Simulation summary

At the transition-state theory on rev-vdW-DF2//r²SCAN+rVV10 (no better than guessing on published processes) level, the initial uptake of Hf(NO3)4 after the inhibitor aniline (100 Pa; a layer with a one-molecule gap in each cell wherever it stays) on bare W(110) as against amorphous SiO2 with 4.1 × 10¹⁴ OH/cm² (at 10 Pa precursor) (remark: this method missed its lab check on sticking probabilities; first steps on ideal surfaces, not a film's selectivity; one patch of a glass that a learned potential made; the slab has a lower form; this approach missed its lab check on selectivity; uptake on W(110) may be too high) shows a lg of the substrate-to-substrate uptake rate ratio, W(110) divided by SiO2, T = 150 °C of 4.7, a lg of the substrate-to-substrate uptake rate ratio, W(110) divided by SiO2, T = 250 °C of 5.0 and a lg of the substrate-to-substrate uptake rate ratio, W(110) divided by SiO2, T = 350 °C of 5.2.